First-principles data

- monoclinic TiVCo<sub>2</sub>Si<sub>2</sub> (space group P2<sub>1</sub>/m), (010) face, 5.5 Å film: DFT (PBEsol) work function 4.73 eV
- MoSTe, P at the S position in a sheet, 25% P: revPBE (remark: doubtful) work function 4.30 eV
- rhombohedral Hf<sub>2</sub>ZrCN (space group R3m), (11-20) face, 4.9 Å film: DFT (PBEsol) work function 3.50 eV
- rhombohedral CdAl (space group R-3m), (10-10) face, 3.4 Å film: PBEsol+D3(BJ) work function 4.27 eV
- Sb4SeTe5, Si substituting for Sb (next to 2 Se and 4 Te) in a sheet, 1 in 8: DFT (PBE) work function 4.88 eV
- hcp K (space group P63/mmc), (0001) surface, 7.8 Å film: DFT (PBE) work function 2.46 eV; vs measured: K (phase not stated): work function 2.3 eV (polycrystal or average over low-index faces)
- Ni2AsBi (space group P-6m2), (11-20) surface, 5.7 Å film: DFT (PBEsol) work function 4.55 eV
- MoN (space group P63/mmc), (10-10) surface, 12.4 Å film: r2SCAN meta-GGA work function 4.80 eV; vs measured: MoN (phase not stated): work function 5.33 eV (capacitor top electrode material)
- monoclinic tricobalt tetraselenide, (001) face, 16.1 Å film: DFT (PBE) work function 5.02 eV
- trigonal Sn<sub>3</sub>Se<sub>2</sub>Te (space group P-3m1), (11-20) face, 6.5 Å film: DFT (PBE) work function 4.22 eV
- rhombohedral Ti<sub>2</sub>CN (space group R-3m), (10-10) face, 4.3 Å film: PW91 work function 3.65 eV
- YInN2 (space group P4/mmm), (110) surface, 7.2 Å film: DFT (PBEsol) work function 3.84 eV